Calculated properties

- low-density amorphous structure of InGaZnO₄ at 5.24 grams per cubic centimetre, O atom (bonded to 3 Ga; 3.61 Å from the defect) at interstitial H (charge -1; as a hydroxyl; nearest metals In at 2.6 Å, In at 2.6 Å, Ga at 2.7 Å, Ga at 2.8 Å and In at 2.8 Å): r²SCAN (remark: not checked against measurements; a learned potential made the glass; metals trap two of the electrons, and in HSE06 such forms are almost never as stable as charge +1; without the cell's charged background, about 0.2 eV higher per unit of positive charge; with the core hole its sign may differ) initial-state O 1s binding-energy shift (relative to its element's mean in the defect-free film) 0.07 eV, initial-state O 1s binding-energy shift (relative to the same atom without the defect) -0.56 eV